{"compound": "(101)-oriented alpha-cristobalite SiO2 with 4.9 Q3 Si-OH surface sites per nm²", "system": "band of the antisymmetric Si-O stretch of O bonded to two Si (one mode per cell) at the reacting site before the step O-SiMe3* + WF6 → O-WF5* + SiMe3F (earlier: SiMe3(NMe2) binds at O-H and loses NMe2 as HNMe2), 1.6 nm² per periodic cell", "method": "PBEsol", "remark": "not checked against measurements; rough, from few k-points", "infrared intensity (per cell, summed over both in-plane directions) [km/mol]": 17}